compound & symmetry & theory & result \\
\hline
Cu6TaVS8 & P-4m2 & r2SCAN & Cu 3d electron count per atom (filled states) 9.7; copper 3d band centre (filled states only, valence band top at zero) -2.30 eV; Ta 5d electron count per atom (filled states) 4.0; V 3d electron count per atom (filled states) 3.9; vanadium 3d band centre (filled states only, valence band top at zero) -2.95 eV; S 3p electron count per atom (filled states) 4.7 \\
CaMg$_{9}$Rh$_{2}$ & I4$_{1}$/amd & r2SCAN & Rh 4d electron count per atom (filled states) 9.0; rhodium 4d band centre (filled states only, Fermi level at zero) -2.08 eV \\
KAg5S3 & P-62c & r2SCAN & K 3p electron count per atom (filled states) 6.0; potassium 3p band centre (filled states only, valence band top at zero) -13.67 eV; Ag 4d electron count per atom (filled states) 9.8; silver 4d band centre (filled states only, valence band top at zero) -3.86 eV; S 3p electron count per atom (filled states) 5.0; sulfur 3p band centre (filled states only, valence band top at zero) -2.84 eV \\
La2Mg6Ag3 & P-62m & r2SCAN & La 5d electron count per atom (filled states) 2.5; lanthanum 5d band centre (filled states only, Fermi level at zero) -1.42 eV; La 4f electron count per atom (filled states) 0.1; lanthanum 4f band centre (filled states only, Fermi level at zero) -1.18 eV; Ag 4d electron count per atom (filled states) 9.8; silver 4d band centre (filled states only, Fermi level at zero) -5.22 eV \\
La3Co2Ge4 & C2/m & r2SCAN & La 5d electron count per atom (filled states) 2.1; lanthanum 5d band centre (filled states only, Fermi level at zero) -2.28 eV; La 4f electron count per atom (filled states) 0.2; lanthanum 4f band centre (filled states only, Fermi level at zero) -1.53 eV; Co 3d electron count per atom (filled states) 7.8; cobalt 3d band centre (filled states only, Fermi level at zero) -2.04 eV \\
InGaHfCl6 & P312 & r2SCAN+rVV10 & In 5s electron count per atom (filled states) 1.9; indium 5s band centre (filled states only, valence band top at zero) -1.93 eV; In 5p electron count per atom (filled states) 0.7; Ga 4s electron count per atom (filled states) 2.0; gallium 4s band centre (filled states only, valence band top at zero) -2.51 eV; Ga 4p electron count per atom (filled states) 0.8 \\
Zr10CrSb5 & I422 & r2SCAN & Zr 4d electron count per atom (filled states) 3.2; zirconium 4d band centre (filled states only, Fermi level at zero) -1.72 eV; Cr 3d electron count per atom (filled states) 4.9; chromium 3d band centre (filled states only, Fermi level at zero) -1.95 eV; Sb 5s electron count per atom (filled states) 1.5; antimony 5s band centre (filled states only, Fermi level at zero) -10.30 eV \\
BaMnO$_{3}$ & P6$_{3}$cm & r2SCAN+U & Ba 5p electron count per atom (filled states) 5.9; barium 5p band centre (filled states only, valence band top at zero) -10.52 eV; Mn 3d electron count per atom (filled states) 4.8; manganese 3d band centre (filled states only, valence band top at zero) -3.45 eV; O 2p electron count per atom (filled states) 5.1; oxygen 2p band centre (filled states only, valence band top at zero) -2.05 eV \\
C$_{7}$H$_{5}$CuN$_{5}$O$_{3}$ & P$\bar{1}$ & r2SCAN+rVV10 & N 2p electron count per atom (filled states) 3.7; nitrogen 2p band centre (filled states only, valence band top at zero) -4.36 eV; H 1s electron count per atom (filled states) 0.5; hydrogen 1s band centre (filled states only, valence band top at zero) -6.39 eV \\
RbMgHgBr$_{5}$ & C2/c & r2SCAN+rVV10 & Rb 4p electron count per atom (filled states) 6.0; rubidium 4p band centre (filled states only, valence band top at zero) -9.07 eV; Hg 5d electron count per atom (filled states) 10; mercury 5d band centre (filled states only, valence band top at zero) -5.51 eV; Br 4p electron count per atom (filled states) 5.7; bromine 4p band centre (filled states only, valence band top at zero) -1.31 eV \\
Zr$_{2}$Ir$_{4}$P$_{3}$ & P$\bar{6}$2m & r2SCAN & Zr 4d electron count per atom (filled states) 3.1; zirconium 4d band centre (filled states only, Fermi level at zero) -3.11 eV; Ir 5d electron count per atom (filled states) 7.9; iridium 5d band centre (filled states only, Fermi level at zero) -4.03 eV; P 3p electron count per atom (filled states) 3.5; phosphorus 3p band centre (filled states only, Fermi level at zero) -6.09 eV \\
half-Heusler ScNiBi & F$\bar{4}$3m & r2SCAN & Sc 3d electron count per atom (filled states) 1.9; scandium 3d band centre (filled states only, valence band top at zero) -2.28 eV; Ni 3d electron count per atom (filled states) 9.0; nickel 3d band centre (filled states only, valence band top at zero) -2.15 eV; Bi 6s electron count per atom (filled states) 1.7; bismuth 6s band centre (filled states only, valence band top at zero) -11.78 eV \\
NiPd$_{3}$Ge$_{4}$ & Pm & r2SCAN & Ge 4p electron count per atom (filled states) 2.7; germanium 4p band centre (filled states only, Fermi level at zero) -3.98 eV \\
C$_{20}$H$_{22}$N$_{4}$O$_{6}$ & P$\bar{1}$ & r2SCAN+rVV10 & C 2p electron count per atom (filled states) 2.8; carbon 2p band centre (filled states only, valence band top at zero) -4.94 eV; H 1s electron count per atom (filled states) 0.6; hydrogen 1s band centre (filled states only, valence band top at zero) -5.56 eV; O 2p electron count per atom (filled states) 4.4; oxygen 2p band centre (filled states only, valence band top at zero) -3.78 eV \\
Y5Ni2In4 & Pbam & r2SCAN & In 5p electron count per atom (filled states) 2.3; indium 5p band centre (filled states only, Fermi level at zero) -2.15 eV \\
Ca$_{2}$Ni$_{4}$GaSi$_{3}$ & P$\bar{4}$m2 & r2SCAN & Si 3p electron count per atom (filled states) 3.3; silicon 3p band centre (filled states only, Fermi level at zero) -3.32 eV \\